Computed values

formula	space group	case	theory	remark	result
ordered In0.8Ga0.2As0.6Sb0.4	R3m	(11-20) face, slab thickness = 8.7 Å	DFT-r2SCAN	-	average nearest-neighbor distance ⟨dNN⟩ 2.623 angstrom; extent of the slab's atomic coordinates along the surface normal 7.717 angstrom; minimum atomic pair distance r_min 2.465 angstrom
SnO2	P-3m1	atomically thin sheet, 2L	r2SCAN+D3(BJ)	-	average nearest-neighbor distance ⟨dNN⟩ 2.094 angstrom; thickness t measured between outermost atomic centres 6.566 angstrom; average interlayer spacing 4.578 angstrom
Pd4P	I4_1/a	(0 0 1) face, slab thickness = 8.3 Å	DFT-r2SCAN	-	average nearest-neighbor distance ⟨dNN⟩ 2.261 angstrom; extent of the slab's atomic coordinates along the surface normal 7.130 angstrom; minimum atomic pair distance r_min 2.217 angstrom
NaTmS2O8	P2_1/m	(0 1 0) face, slab thickness = 6.9 Å	DFT-PBEsol	-	average nearest-neighbor distance ⟨dNN⟩ 1.613 angstrom; extent of the slab's atomic coordinates along the surface normal 5.820 angstrom; minimum atomic pair distance r_min 1.445 angstrom
UMoC2	Pnma	(001) surface, 11.0 Å film	DFT-r2SCAN	-	average nearest-neighbor distance ⟨dNN⟩ 2.134 angstrom; extent of the slab's atomic coordinates along the surface normal 10.30 angstrom; minimum atomic pair distance r_min 1.972 angstrom
MnFe2Ge	F-43m	(110) surface, 7.9 Å film	DFT-PBEsol	-	average nearest-neighbor distance ⟨dNN⟩ 2.408 angstrom; extent of the slab's atomic coordinates along the surface normal 6.567 angstrom; minimum atomic pair distance r_min 2.362 angstrom
Sr2MnTeO6	I4/m	(1 0 0) face, slab thickness = 5.6 Å	DFT-r2SCAN	not the ground state	average nearest-neighbor distance ⟨dNN⟩ 1.978 angstrom; extent of the slab's atomic coordinates along the surface normal 4.803 angstrom; minimum atomic pair distance r_min 1.713 angstrom
Mn6Co5Pt	Immm	(001) surface, 6.1 Å film	DFT-r2SCAN	-	average nearest-neighbor distance ⟨dNN⟩ 2.491 angstrom; extent of the slab's atomic coordinates along the surface normal 4.203 angstrom; minimum atomic pair distance r_min 2.458 angstrom
FrAsSe3	P21	(100) surface, 4.9 Å film	DFT-r2SCAN	-	average nearest-neighbor distance ⟨dNN⟩ 2.540 angstrom; extent of the slab's atomic coordinates along the surface normal 4.268 angstrom; minimum atomic pair distance r_min 2.221 angstrom
Ti6CN2	P4_2/mnm	(0 0 1) face, slab thickness = 9.1 Å	DFT-r2SCAN	-	average nearest-neighbor distance ⟨dNN⟩ 2.013 angstrom; extent of the slab's atomic coordinates along the surface normal 7.463 angstrom; minimum atomic pair distance r_min 1.908 angstrom
MgPd5Al4	P4/mmm	(1 0 1) face, slab thickness = 8.9 Å	DFT-r2SCAN	-	average nearest-neighbor distance ⟨dNN⟩ 2.548 angstrom; extent of the slab's atomic coordinates along the surface normal 8.206 angstrom; minimum atomic pair distance r_min 2.475 angstrom
Fe8Al2Si	C2/m	(0 0 1) face, slab thickness = 10.6 Å	DFT-PBEsol	-	average nearest-neighbor distance ⟨dNN⟩ 2.340 angstrom; extent of the slab's atomic coordinates along the surface normal 9.670 angstrom; minimum atomic pair distance r_min 2.277 angstrom
CoCu8	I4/mmm	(0 0 1) face, slab thickness = 5.3 Å	DFT-r2SCAN	-	average nearest-neighbor distance ⟨dNN⟩ 2.502 angstrom; extent of the slab's atomic coordinates along the surface normal 3.567 angstrom; minimum atomic pair distance r_min 2.499 angstrom
PdZnIn4	P4/mmm	(1 0 1) face, slab thickness = 7.4 Å	DFT-r2SCAN	-	average nearest-neighbor distance ⟨dNN⟩ 2.748 angstrom; extent of the slab's atomic coordinates along the surface normal 5.616 angstrom; minimum atomic pair distance r_min 2.714 angstrom
Ba2SrSn2Sb4	C2/m	(010) surface, 10.7 Å film	DFT-r2SCAN	-	average nearest-neighbor distance ⟨dNN⟩ 3.066 angstrom; extent of the slab's atomic coordinates along the surface normal 8.618 angstrom; minimum atomic pair distance r_min 2.881 angstrom
K2OsO2Cl4	I4/mmm	(101) surface, 21.7 Å film	DFT-HSE06	-	average nearest-neighbor distance ⟨dNN⟩ 2.289 angstrom; extent of the slab's atomic coordinates along the surface normal 19.79 angstrom; minimum atomic pair distance r_min 1.720 angstrom